First-principles data

At the DFT-PBE level, rhombohedral In2AlGaO6 (No. 146) (remark: doubtful) shows a directionally averaged hole effective mass (harmonic mean) of 1.969 m_e. At the DFT-PBE level, cubic Rb8SeS3 (No. 221) (remark: doubtful) shows a directionally averaged hole effective mass (harmonic mean) of 2.944 m_e. At the DFT-PBEsol level, ilmenite CdSnO3 (remark: doubtful) shows a directionally averaged hole effective mass (harmonic mean) of 2.588 m_e. According to r2SCAN+D3(BJ)-ATM, monoclinic Sb4S3Te3 (No. 8) has a directionally averaged hole effective mass (harmonic mean) of 0.224 m_e.